Compound	Symmetry	Method	DOS within ~0.2 eV of EF [states/eV per atom]	Hill shear modulus [GPa]	E_Hill [GPa]	C11 [GPa]	C12 [GPa]	C13 [GPa]
tetragonal Rh3Zn2In intermetallic	#123	PBEsol	0.407	83.69	219.2	263.2	152.8	154.6